First-principles data

[r2SCAN+rVV10] Zr3Sb (Pm-3n): formation energy = -0.50 eV per atom
[DFT (r2SCAN)] ScRe2O6 (P21/c): formation energy = -2.28 eV per atom
[DFT (r2SCAN)] Fe4AlGe (C2/m), (010) surface: work function = 4.55 eV
[DFT (r2SCAN)] zirconium digermanide (Fddd): computed band gap = 0.00 eV; vs experimental value: ZrGe2 (oC12 (ZrSi2), Cmcm): band gap = 0 eV (a metal, no gap)
[r2SCAN+D4] Ho3AlC3(1 0 2) slab (Pmma): surface energy = 1.74 J/m²
[r2SCAN0] Ca16LaZr15O48 (P-1): formation energy = -3.58 eV per atom
[DFT (r2SCAN)] PdGeS (Pca21): formation energy = -0.49 eV per atom
[r2SCAN+U] lithium iron(III) oxide (P41212): largest atomic moment = 3.71 μB, magnetisation = 0.00 T, lead of parallel spins over the best other order = -262 meV per magnetic atom; vs experimental value: LiFeO2 (tetragonal, I41/amd): ordered moment = 4.5 μB (for Fe, 77 K)
[derived from HSE06, and from the study of self-trapping (r2SCAN, with the carrier's self-interaction removed), with any spin-orbit correction] Mg4ZnO5 (C2/m): computed band gap, with any spin-orbit shift, less the depth of the self-trapped hole's level = 3.78 eV
[hybrid DFT (HSE06)] rubidium lead trichloride (Pnma): computed least direct gap = 4.41 eV
[DFT (r2SCAN)] Zr3Rh (I-42m), no spin: volume = 20.6 Å³ per atom
[hybrid DFT (HSE06)] Li2Fe2W3O12 (Pbcn): computed band gap = 3.16 eV
[DFT (r2SCAN)] Ni8GeSi7 (P-1), (010) surface, no spin: work function = 4.79 eV
[r2SCAN+rVV10] Rb3Cu8Se6 (C2/m): formation energy = -0.56 eV per atom
[HSE06, as a correction to r2SCAN+rVV10] BiScO4(0 1 0) slab (Cmmm), against: water: ionisation energy by HSE06 = 8.61 eV, electron affinity by HSE06 = 6.81 eV
[G₀W₀@r2SCAN] breyite (CaSiO3) (P-1): computed least direct gap by G0W0 with spin-orbit coupling = 8.04 eV, computed excess of the least direct gap over the band gap by G0W0 with spin-orbit coupling = 0.00 eV